According to GGA-PBEsol, Ag₂In (Immm, #71) has a ΔH_f of -0.05 eV per atom.

At the rVV10 level, Ag2InGa (P4/mmm) (remark: doubtful: it relaxed to a cell whose proportions differ from the given one's by over 8%) shows a ΔH_f of 0.04 eV per atom.

At the r²SCAN level, MoNi4 (I4/m) shows a ΔH_f of -0.04 eV per atom.

At the GGA-PBEsol level, In₅AlP₄Sb₂ (P3m1, #156) shows a ΔH_f of -0.15 eV per atom.